Computed values

formula, space group, system, functional, remark, result
orthorhombic Ba3Br2SiTe4, Cmc2_1, -, DFT (r2SCAN), -, volume 41 Å3/atom
tetragonal Cd4Mn5SbTe8, I-4m2, -, "r2SCAN+rVV10, Reuss's bound at 300 K", -, bulk modulus (Reuss bound) at 300 K calculated with r²SCAN 41.5 GPa
hexagonal InRh2Sc, P6_3/mmc, (0001) face, DFT (r2SCAN), -, surface formation energy 1.2 J m-2
orthorhombic Ge3Y, Cmcm, -, DFT-LDA, -, volume 19 Å3/atom
tetragonal FeMg4O5, I4/m, -, PBEsol+U, without LO-TO splitting, top zone-centre optical mode 517 1/cm
hexagonal Lu2S4Zn, P6_3mc, -, DFT (r2SCAN), -, volume 22 Å3/atom
tetragonal Be2CaN2, I4/mcm, -, DFT (r2SCAN), -, calculated Eg^dir 3.04 eV
orthorhombic In4PSb3, Pmm2, (122) face, r2SCAN+rVV10, -, surface formation energy 0.6 J m-2
tetragonal Ag2AsBiNi2O12V2, I4_1/acd, -, r2SCAN+U, -, volume 12 Å3/atom
Gd4Ga2O9, P21/c, (011) surface, DFT (r2SCAN), -, VBM depth below vacuum 5.4 eV
GeV2O6, P-1, -, r2SCAN+U, the magnetic order is undecided, total magnetic moment per atom 0.2 μB per atom
tetragonal HfNNb4, I4/mmm, spin-orbit: if heavy, "derived from Eliashberg theory (on r2SCAN's linear response, with PBEsol's spin-orbit correction)", -, clean-limit depairing current density 54 MA/cm²